optB86b-vdW predicts that Lu3YTeSe5 (space group #8) has a cell volume per atom of 25.4 A^3/atom.